{"compound": "molybdenum", "space_group": "Im-3m", "system": "(100) cleavage through a layer of substitutional Au on Mo sites, gold sheet concentration 2.52/nm², equivalent to 1 in every 4 primitive planar cells, neutral supercell, split at an interlayer distance of 1.58 Å and then relaxed, Au on the exposed face", "method": "r2SCAN", "remark": "r2SCAN probably overstates the clean faces' magnetism", "partial charge on gold from Bader analysis [e]": -0.90, "shortest Au-Mo interatomic distance [angstrom]": 2.771, "Au height above the topmost host atom [angstrom]": 0.25}